Simulation summary

According to r²SCAN+rVV10, a (110)-oriented surface of CuScSrTe₃ [Cmcm, #63] (slab thickness = 8.0 Å) has a CBM depth below vacuum of 3.44 eV.